[SCAN] arsenic mononitride, 2D sheet: conduction band minimum below the vacuum level = 3.18 eV